When Cu$_2$MnSe$_4$ (space group #74) is calculated with phonons alone in PBEsol, with the spins held in order, at 300 K, the electron mean free path due to electron-phonon scattering at 300 K is 4.2 nm and the phonon-limited electrical resistivity at 300 K is 55.79 uOhm cm.
When Pr2Co14Al3 (space group R-3m) is calculated with phonons alone in PBEsol, with the spins held in order, at 300 K, the electron mean free path due to electron-phonon scattering at 300 K is 6.1 nm and the phonon-limited electrical resistivity at 300 K is 47.38 uOhm cm.
We ran phonons alone in PBEsol, with the spins held in order, at 300 K on Fe3Pt4Ag (space group P4/mmm) and found that its electron mean free path due to electron-phonon scattering at 300 K is 28.9 nm and its phonon-limited electrical resistivity at 300 K is 5.08 uOhm cm.
We ran phonons alone in PBEsol, with the spins held in order, at 300 K on LuFe$_4$B (space group #191) and found that its electron mean free path due to electron-phonon scattering at 300 K is 5.8 nm and its phonon-limited electrical resistivity at 300 K is 31.92 uOhm cm.
We ran phonons alone in PBEsol, with the spins held in order, at 300 K on Mn$_2$Fe$_3$Al$_3$ (space group #71) (remark: relaxed again to a c axis 9% shorter than its try's) and found that its electron mean free path due to electron-phonon scattering at 300 K is 8.1 nm and its phonon-limited electrical resistivity at 300 K is 27.24 uOhm cm.
We ran phonons alone in PBEsol, with the spins held in order, at 300 K on Fe$_5$Ir$_3$ (space group #65) and found that its electron mean free path due to electron-phonon scattering at 300 K is 5.1 nm and its phonon-limited electrical resistivity at 300 K is 24.98 uOhm cm.
When Ni$_{14}$AlSn (space group #123) is calculated with phonons alone in PBEsol, with the spins held in order, at 300 K, the electron mean free path due to electron-phonon scattering at 300 K is 20.5 nm and the phonon-limited electrical resistivity at 300 K is 7.66 uOhm cm.
We ran phonons alone in PBEsol, with the spins held in order, at 300 K on Ni$_7$Ge (space group #225) and found that its electron mean free path due to electron-phonon scattering at 300 K is 22.9 nm and its phonon-limited electrical resistivity at 300 K is 9.25 uOhm cm.